First-principles data

ordered In<sub>0.4</sub>Al<sub>0.6</sub>P<sub>0.6</sub>As<sub>0.4</sub> (space group Cm) was studied in HSE06, where its lattice constant a equals 13.36 Å, its lattice constant b equals 4.044 Å, its lattice constant c equals 9.923 Å, its density equals 3.933 g/cm³, its mean distance to the nearest neighbour equals 2.426 Å and its β of the conventional cell equals 119.3 °.